1. individual Ni adatom on Cu(111) at +1.5% (tensile) in-plane biaxial strain: r²SCAN+rVV10 (remark: this method missed its lab check on metal adatoms) energy of adsorption from the free atom (negative for stable adsorption) -3.142 eV
2. single Mo adatom on Ru(0001) with Pd in a quarter of its top layer: GGA-PBEsol (remark: the same calculation in r2SCAN+rVV10 missed its lab check on metal adatoms; the added element's arrangement is assumed) energy of adsorption from the free atom (negative for stable adsorption) -6.206 eV